Simulation summary

According to harmonic transition-state theory on rev-vdW-DF2, the dissociation of adsorbed MoF into adsorbed Mo and F on Mo(110) (remark: this method missed its lab check on barriers) has a log10 k_fwd (s⁻¹) at 200 °C of 6.5, a log10 k_fwd (s⁻¹) at 300 °C of 7.6, a log10 k_fwd (s⁻¹) at 400 °C of 8.3 and a lg(k_rev/s⁻¹) at 300 °C, site-normalised, unit coverages of 9.4. At the harmonic transition-state theory on rev-vdW-DF2 level, the surface reaction CH2NH2_ads → CHNH2_ads + H_ads on single-crystal Ru(10-15) (remark: this method missed its lab check on barriers) shows a log10 k_fwd (s⁻¹) at 200 °C of 7.4, a log10 k_fwd (s⁻¹) at 300 °C of 8.4, a log10 k_fwd (s⁻¹) at 400 °C of 9.1 and a lg(k_rev/s⁻¹) at 300 °C, site-normalised, unit coverages of 7.3. According to harmonic transition-state theory on optB88-vdW//rev-vdW-DF2, the reaction CCHCHCCHCHCH2CO* → CCHCHCCHCHCHCO* + H* on Rh(211) (remark: the same calculation in rev-vdW-DF2 missed its lab check on barriers) has a log10 k_fwd (s⁻¹) at 200 °C of 5.0, a log10 k_fwd (s⁻¹) at 300 °C of 6.5, a log10 k_fwd (s⁻¹) at 400 °C of 7.5 and a lg(k_rev/s⁻¹) at 300 °C, site-normalised, unit coverages of 5.2. At the harmonic transition-state theory on r²SCAN+rVV10//rev-vdW-DF2 level, IrCl(CO)3* + Al* -> Ir(CO)3* + AlCl* on Ir (111) (remark: the same calculation in rev-vdW-DF2 missed its lab check on barriers) shows a log10 of the forward reaction rate per site in s⁻¹ at unit coverages and 200 °C of 10.4, a log10 of the forward reaction rate per site in s⁻¹ at unit coverages and 300 °C of 10.8, a log10 of the forward reaction rate per site in s⁻¹ at unit coverages and 400 °C of 11.1 and a lg(k_rev/s⁻¹) at 300 °C, site-normalised, unit coverages of -0.3.